DFT results

HCOOH adsorbed on Mo(110) precovered with 8.9 Cl per nm², 1.12 nm² cell by r2SCAN+rVV10//rev-vdW-DF2 (remark: the same calculation in rev-vdW-DF2 missed its lab check on clean surfaces; it binds differently on the clean surface) => change in adsorbate binding energy from the clean surface (positive = weakened, negative = strengthened) 1.65 eV
SiH$_{3}$SiH$_{2}$ adsorbed on Si-precovered Ru(0001) with 11.8 Si atoms per nm², 1.02 nm² surface supercell by r2SCAN+rVV10//rev-vdW-DF2 (remark: the same calculation in rev-vdW-DF2 missed its lab check on clean surfaces; the surface itself rearranges; the layer rearranges into a lower form than its reference; an adsorbate has partly split; an adsorbed state may be short-lived) => change in adsorbate binding energy from the clean surface (positive = weakened, negative = strengthened) 4.00 eV